amorphous In-Ga mixed oxide with a molar In-to-Ga ratio of 1:1, O atom (bonded to 2 In and 1 Ga; 3.42 Å from the defect) at an O vacancy (charge 0; the missing O was bonded to 3 In and 1 Ga; nearest metals In at 1.6 Å, In at 2.0 Å, Ga at 2.4 Å, In at 2.4 Å and In at 3.7 Å); HSE06 on r2SCAN geometries (remark: such values missed their lab check; a learned potential made the glass); C_Q (e²qQ/h) of ¹⁷O: 2.69 MHz
clean Cu2O(111) surface, C atom (bonded to 2 O and C) of intact adsorbed acetic acid, adsorption density 0.81 nm⁻²; r2SCAN on r2SCAN+rVV10 geometries (remark: another termination may be more stable; the surface is metastable, as it has a lower form; includes a rearrangement of the slab); initial-state Bader charge of C (no core hole): 1.60 e